At the HSE06 (relaxed in HSE06) level, O at an interstitial site in amorphous In-Ga oxide (In:Ga = 1:2 at. ratio) (Fermi level at the conduction band minimum, against ½O2) (remark: a learned potential made the glass; not checked against measurements, and a related check on crystals missed) shows a standard deviation of the formation energy over sites, charge state -2 of 0.29 eV. According to HSE, H_i in a-Ga-Sn-Zn-O (Ga:Sn:Zn = 1:2:4) (Fermi level at the conduction band minimum, against ½H2) (remark: a learned potential made the glass; not checked against measurements) has a standard deviation of the formation energy over sites, charge state +1 of 0.21 eV, a standard deviation of the formation energy over sites, charge state -1 of 0.37 eV and a std. dev. of ΔE<sub>f</sub> among defect sites (charge state -1, only hydride sites kept at -1) of 0.32 eV. At the HSE level, H at an interstitial site in amorphous In-Sn oxide (In:Sn = 9:1 at. ratio) (Fermi level at the conduction band minimum, against ½H2) (remark: a learned potential made the glass; not checked against measurements; some of its traps are shallow in r2SCAN, and may ionise in a larger cell) shows a standard deviation of the formation energy over sites, charge state -1 of 0.54 eV. According to HSE, a V_O filled by one H in amorphous In-Mg-O, In:Mg = 5:1 (Fermi level at the conduction band minimum, against ½O2 and ½H2) (remark: a learned potential made the glass; not checked against measurements) has a standard deviation of the formation energy over sites, charge state +1 of 0.33 eV. According to DD-PBE0, H_i in a-In-Sn-Zn-O (In:Sn:Zn = 4:1:1) (Fermi level at the conduction band minimum, against ½H2) (remark: a learned potential made the glass; not checked against measurements) has a standard deviation of the formation energy over sites, charge state +1 of 0.26 eV and a std. dev. of ΔE<sub>f</sub> among defect sites (charge state -1, only hydride sites kept at -1) of 0.35 eV. At the r²SCAN level, Cl on O's site in amorphous In-Ga oxide (In:Ga = 1:5) (Fermi level at the conduction band minimum, against ½Cl2 and ½O2) (remark: a learned potential made the glass; not checked against measurements) shows a standard deviation of the formation energy over sites, charge state +1 of 0.55 eV. According to DD-PBE0, V_OH defect (one H inside an O vacancy) in a-Al-Sn-Zn-O with Al:Sn:Zn = 1:2:4 (Fermi level at the conduction band minimum, against ½O2 and ½H2) (remark: a learned potential made the glass; not checked against measurements) has a standard deviation of the formation energy over sites, charge state +1 of 0.19 eV.